Simulation summary

TASK predicts that As on Ga's site with added H near the interface of Al2O3 on cation-terminated In0.5Ga0.5As(001) (3.1 Å into the In0.5Ga0.5As from interface 1, the upper cation-terminated (001) face of In0.5Ga0.5As against Al2O3) (remark: one site in one model; the passivant doesn't stay bonded at the defect; its depth differs with its charge; the same calculation in HSE06 missed its lab check) has a defect transition level (+1/-1) above E_V of In0.5Ga0.5As of 0.77 eV.